compound; symmetry; functional; bulk elastic modulus [GPa]; measured
tetragonal LaMnRuSi2; #119; PET-OMat-S (machine-learned potential); 115; -
trigonal Ba2SrTi3O9; #164; DFT (PBE); 165; -
orthorhombic Pd3PtS4; #69; PET-OMat-S (machine-learned potential); 99; -
anatase TiO2; I41/amd; r2SCAN meta-GGA; 199; bulk modulus 179 GPa (anatase)
orthorhombic In3AsP2; #36; GFN1-xTB (tight binding); 63; -
tetragonal ordered CdTe0.5Se0.5; #115; MACE-MPA-0 (machine-learned potential); 36; -
monoclinic HfPt2Se6; #12; PBE+D3(BJ); 41; -
orthorhombic Na2SrCdSb2; #26; r2SCAN meta-GGA; 32; -